Calculated properties

[r2SCAN] orthorhombic Ti7WSn2C4P2 (Aem2), far pair: shortest W–W distance = 5.600 angstrom